{"compound": "Mg2FeIr5B2", "space_group": "P4/mbm", "method": "GGA-PBE", "V/N [Å³/atom]": 13.1}
{"compound": "Pd3Fe", "space_group": "Fm-3m", "method": "MACE-MPA-0 (machine-learned potential)", "lowest optical-branch frequency at the BZ center (negative for an imaginary mode) [cm-1]": 124.1}